Computed values

Crystal & Functional & Result \\
\hline
kesterite CZTS(100)/orthorhombic perovskite sodium magnesium fluoride (010) stack & r²SCAN+rVV10 with HSE06 band edges & ΔE_v (Cu2ZnSnS4 relative to NaMgF3) 4.03 eV; ΔE_c (Cu2ZnSnS4 relative to NaMgF3) -4.25 eV \\
Cmc21 Bi2GeO5(100) on I4/mcm Ba3SiO5(110) & r²SCAN+rVV10 & work of separation 1.50 J m⁻²; shortest nearest-neighbour distance across the interface 2.13 Å; interface dipole potential step ΔV 1.68 eV \\
NbSi2 on SiGe(110) & DFT (r2SCAN) & specific interface energy γ_i 1.43 J m⁻² \\
YAg contact to zinc oxide (0001) & DFT (r2SCAN) & specific interface energy γ_i -5.48 J m⁻² \\